Simulation summary

| Compound | Space group | Functional | Result |
|---|---|---|---|
| orthorhombic GdTaO4 | Cmc2_1, orthorhombic | r2SCAN+SOC | magnetocrystalline anisotropy K 0.31 MJ/m³; MAE 0.15 meV per magnetic atom |
| rhombohedral Ta3Nb4Co6 | R-3m, rhombohedral | r2SCAN+SOC | magnetocrystalline anisotropy K 0.049 MJ/m³; MAE 0.0095 meV per magnetic atom |
| CoNiPt2 | P4/mmm | r2SCAN+SOC | magnetocrystalline anisotropy K 2.18 MJ/m³; MAE 0.36 meV per magnetic atom; anisotropy field 6.6 T; magnetic hardness parameter κ 2.00; theoretical maximum energy product 137 kJ/m³ |
| cubic La12Co6Te | Im-3, cubic | r2SCAN+SOC | magnetocrystalline anisotropy K 0.085 MJ/m³; MAE 0.048 meV per magnetic atom |
| NbCo2Ir | P4/mmm | r2SCAN+SOC | magnetocrystalline anisotropy K 1.83 MJ/m³; MAE 0.30 meV per magnetic atom; anisotropy field 13 T; magnetic hardness parameter κ 4.18; theoretical maximum energy product 26 kJ/m³ |
| tetragonal CrMnAu2 | I-4m2, tetragonal | r2SCAN+SOC | magnetocrystalline anisotropy K -1.46 MJ/m³ |
| Ni5Pd | Cmmm | r2SCAN+SOC | magnetocrystalline anisotropy K 0.0068 MJ/m³; MAE 0.0006 meV per magnetic atom |
| rhombohedral MnCo3Si4 | R3, rhombohedral | r2SCAN+SOC | magnetocrystalline anisotropy K -0.081 MJ/m³; MAE -0.011 meV per magnetic atom |
| CrTaS4 | P2/m | r2SCAN+SOC | magnetocrystalline anisotropy K 0.094 MJ/m³; MAE 0.070 meV per magnetic atom |
| monoclinic AuCr(SO4)2 | C2/m, monoclinic | r2SCAN+SOC | magnetocrystalline anisotropy K 0.045 MJ/m³; MAE 0.048 meV per magnetic atom |
| rhombohedral Ti2V11 | R-3m, rhombohedral | r2SCAN+SOC | magnetocrystalline anisotropy K 0.017 MJ/m³; MAE 0.0050 meV per magnetic atom |
| tetragonal FeCo5Ga4 | P4/mmm, tetragonal | r2SCAN+SOC | magnetocrystalline anisotropy K -0.25 MJ/m³; MAE -0.031 meV per magnetic atom |